DFT results

compound	space group	method	remark	relative energy vs. the P3̄1m ordering with 67% heteroatomic pairs [meV/atom]
TiSn2O6	P-31c	MS0	doubtful: it includes the strain energy of another functional's geometry	-47.33
F₆Li₂Te	No. 163	DFT-PBEsol	-	49.57